When GaMnRuTi (F-43m) is calculated with r²SCAN + SOC, the magnetic anisotropy constant is 0.036 MJ/m³ and the magnetic anisotropy energy is 0.013 meV per magnetic atom.
We ran r²SCAN+rVV10 on Al2Se3TeZn (P1) and found that its rms displacement along one axis at 0 K (Zn) is 0.049 Å, its rms displacement along one axis at 0 K (Al) is 0.053 Å, its rms displacement along one axis at 0 K (Te) is 0.039 Å and its rms displacement along one axis at 0 K (Se) is 0.044 Å.
When YMgNi4 (F-43m) is calculated with r2SCAN meta-GGA, the mean spins with what they induce (Ni) is 0.13 μB.
We ran r²SCAN+U on EuIr2P2 (P3221) and found that its Curie Weiss temperature is -4.6 K.
When Ba4MnO12Sb3 (Im-3m) (temp. 300 K) is calculated with r²SCAN+U, the frequency below which heat is carried in 100 nm grains (50%) is 78 cm-1 and the frequency below which heat is carried in 100 nm grains (90%) is 265 cm-1.
When holes in the valence band of P3SiSn (Pnma) is calculated with HSE06 + SOC, the Seebeck coefficient at 600 K (doping 1e+21 per cm³) is -5 μV/K.
We ran r²SCAN with HSE06 band edges on fluorine incorporated on the oxygen sublattice in Nb2O15P4 (P21) (2a site (0.16, 0.21, 0.32), most favorable growth conditions for the defect) (remark: further charges may be stable) and found that its formation energy with Fermi level at valence band top (charge 0) is 0.34 eV.
We ran HSE06 + SOC on holes in the valence band of MgO4SnZn (Imma) and found that its Seebeck coefficient at 600 K (doping 1e+18 per cm³) is 828 μV/K, its Seebeck coefficient at 600 K (doping 1e+19 per cm³) is 629 μV/K, its Seebeck coefficient at 600 K (doping 1e+20 per cm³) is 432 μV/K and its Seebeck coefficient at 600 K (doping 1e+21 per cm³) is 241 μV/K.
When chlorine incorporated on the oxygen sublattice in anatase titanium dioxide is calculated with HSE06 hybrid DFT (remark: further charges may be stable), the transition level above valence band (+1/0) is 3.67 eV.
We ran r²SCAN with HSE06 band edges on a vacant oxygen site in niobium dioxide (P21/c) (4e (0.12, 0.73, 0.4)) and found that its zero phonon line (hole capture at charge 0) is 0.69 eV.
We ran r2SCAN meta-GGA on Cu2H2NaO10Se2 (C2/m) and found that its other spins edge below the valence band top is 0.19 eV and its other spins edge above the conduction band bottom is 0.10 eV.
When erbium incorporated on the hafnium sublattice in ferroelectric orthorhombic hafnia (growth conditions giving the lowest defect formation energy) is calculated with r²SCAN with HSE06 band edges, the formation energy with Fermi level at valence band top (charge +1) is 1.28 eV, the formation energy with Fermi level at valence band top (charge 0) is 1.76 eV and the formation energy with Fermi level at valence band top (charge -1) is 2.55 eV.
When In2S7Sn3 (P21/m) is calculated with r²SCAN + SOC (remark: The undoped crystal's own electrons and holes change the coefficient by 10 μV/K or more up to 10¹⁸ per cm³ at 600 K and up to 10¹⁹ at 900 K, and the second set's often at heavier doping and lower temperature too. Those values hang on the gap, and on giving electrons and holes the same relaxation time. r2SCAN usually makes a gap too narrow. HSE06 gives these bands a gap of 1.02 eV), the undoped Seebeck coefficient (third, 300 K) is -358 μV/K.
When AuSn (Cmcm) is calculated with r2SCAN meta-GGA, the field gradient Vzz (Au) is 3.14 ×10²¹ V/m², the field gradient's asymmetry (Au) is 0.22, the quadrupole coupling size (Au) is 41.6 MHz and the highest NQR line (Au) is 21.0 MHz.
We ran r²SCAN + SOC on Fe3Hf2Si4 (Cmce) and found that its magnetic anisotropy constant is 0.052 MJ/m³ and its magnetic anisotropy energy is 0.013 meV per magnetic atom.
When Mn3O10Zn (P1) is calculated with r²SCAN+U+rVV10, the magnetisation is 0.53 T.
When interstitial aluminum in Al3GaN4 (Pmn21) is calculated with HSE06 hybrid DFT, the transition level above valence band (+3/+1) is 2.70 eV, the transition level below conduction band (+3/+1) is 2.26 eV, the transition level above valence band (+1/0) is 4.11 eV, the transition level below conduction band (+1/0) is 0.86 eV and the transition level below conduction band (0/-1) is 0.62 eV.
When glassy Fe71W7B22 (at.%) is calculated with r2SCAN meta-GGA (remark: a learned potential made the glass), the Young's modulus is 170.868 GPa.
When magnesium incorporated on the indium sublattice in monoclinic double perovskite InNbO6Sr2 (growth conditions giving the lowest defect formation energy) is calculated with r²SCAN with HSE06 band edges, the formation energy with Fermi level at valence band top (charge 0) is 1.35 eV.
We ran r²SCAN + SOC on Fe3Mn (P63/mmc) and found that its magnetic anisotropy constant is -0.24 MJ/m³ and its magnetic anisotropy energy is -0.018 meV per magnetic atom.
When interstitial indium in Ba3In2O6 (I4/mmm) (growth conditions giving the lowest defect formation energy) is calculated with r²SCAN with HSE06 band edges (remark: further charges may be stable), the formation energy with Fermi level in mid gap is -0.14 eV.
When O6Pb2SbTm (R-3) is calculated with r2SCAN meta-GGA (remark: 4f levels left out), the calculated band gap with spin-orbit coupling is 3.03 eV and the calculated least direct gap with spin-orbit coupling is 3.03 eV.
We ran r²SCAN with HSE06 band edges on cobalt incorporated on the lithium sublattice in LiO5TeV (P212121) (remark: further charges may be stable) and found that its transition level above valence band (+2/+1) is 1.02 eV, its transition level below conduction band (+2/+1) is 3.00 eV, its transition level above valence band (+1/0) is 2.74 eV and its transition level below conduction band (+1/0) is 1.28 eV.
When La3Mg3Ir2Au (P-62m) is calculated with r2SCAN meta-GGA, the field gradient Vzz (Au) is 12.4 ×10²¹ V/m², the field gradient's asymmetry (Au) is 0.00, the quadrupole coupling size (Au) is 164 MHz and the highest NQR line (Au) is 82.0 MHz.